Calculated properties

Q: What does r2SCAN meta-GGA give for NdBi (Fm-3m) (no spin)?
A: The density is 8.52 g/cm3 and the total DOS at the Fermi energy is 0.117 per eV per atom.

Task: estimate the r²SCAN+rVV10 result for 1T-ZrS2 (P-3m1).
Answer: density 3.76 g/cm3, energy above the convex hull of competing phases -55 meV per atom and cohesion energy 5.84 eV/atom
When it is measured, the density is 3.87 g/cm³ (C6 (CdI2 type), 298 K) and the cohesive energy is 5.98 eV per atom (heats of formation).

Q: What does r2SCAN meta-GGA give for BaCd2O3 (No. 59)?
A: The density is 7.07 g/cm3, the energy above the convex hull of competing phases is 18 meV per atom and the cohesion energy is 3.87 eV/atom.

Q: What does r2SCAN meta-GGA give for CaSnO3 (calcium metastannate) (No. 148)?
A: The density is 5.14 g/cm3, the energy above the convex hull of competing phases is 12 meV per atom and the cohesion energy is 5.23 eV/atom.
Experiment gives CaSnO3 (perovskite type, Pnma) a density of 5.572 g/cm³ (X-ray cell volume).

Task: estimate the r2SCAN meta-GGA result for BaSn(AsO4)2 (No. 12).
Answer: density 4.86 g/cm3, energy above the convex hull of competing phases -16 meV per atom and cohesion energy 4.73 eV/atom

Q: What does r2SCAN meta-GGA give for OI-hafnium(IV) oxide?
A: The density is 10.55 g/cm3, the energy above the convex hull of competing phases is 15 meV per atom and the cohesion energy is 7.80 eV/atom.
Measurements on HfO2 (phase not stated) find a density of 10.108 g/cm³ (X-ray diffraction) and a cohesive energy of 7.815 eV per atom (heats of formation).

Task: estimate the r2SCAN meta-GGA result for Ga2AsSe (P4/mmm).
Answer: density 6.25 g/cm3, energy above the convex hull of competing phases 313 meV per atom, cohesion energy 3.03 eV/atom and total DOS at the Fermi energy 0.22 per eV per atom

Task: estimate the r2SCAN meta-GGA result for Zr5Hg3 (No. 140).
Answer: density 9.97 g/cm3, energy above the convex hull of competing phases 24 meV per atom, cohesion energy 3.94 eV/atom and total DOS at the Fermi energy 0.58 per eV per atom

Task: estimate the r2SCAN meta-GGA result for TbO(NO3) (Aem2).
Answer: density 5.17 g/cm3 and energy above the convex hull of competing phases 9 meV per atom

Q: What does r2SCAN meta-GGA give for KSr2ScSi2O8 (No. 164)?
A: The density is 3.89 g/cm3, the energy above the convex hull of competing phases is 15 meV per atom and the cohesion energy is 6.12 eV/atom.

Task: estimate the r²SCAN+rVV10 result for chalcopyrite-type zinc tin antimonide.
Answer: density 5.70 g/cm3, energy above the convex hull of competing phases -41 meV per atom and cohesion energy 2.74 eV/atom
In the lab, ZnSnSb2 (I-42d) shows a density of 5.752 g/cm³ (chalcopyrite, X-ray).

Task: estimate the r²SCAN+rVV10 result for Fe2Ga2Se5 (No. 12).
Answer: density 5.42 g/cm3, energy above the convex hull of competing phases 65 meV per atom and cohesion energy 3.76 eV/atom

Task: estimate the r2SCAN meta-GGA result for Cr3Si4 (I4/mmm).
Answer: density 5.49 g/cm3, energy above the convex hull of competing phases 64 meV per atom, cohesion energy 4.35 eV/atom and total DOS at the Fermi energy 0.36 per eV per atom

Q: What does r²SCAN+rVV10 give for Rb2RuONBr5 (Pnma)?
A: The density is 4.21 g/cm3, the energy above the convex hull of competing phases is 3 meV per atom and the cohesion energy is 3.46 eV/atom.

Task: estimate the revTPSS result for Sc3Ru2Zn (No. 123).
Answer: density 6.63 g/cm3 and total DOS at the Fermi energy 0.66 per eV per atom

Q: What does r2SCAN meta-GGA give for Co13Cu2 (No. 2)?
A: The density is 8.94 g/cm3, the energy above the convex hull of competing phases is 57 meV per atom, the cohesion energy is 4.56 eV/atom and the total DOS at the Fermi energy is 0.83 per eV per atom.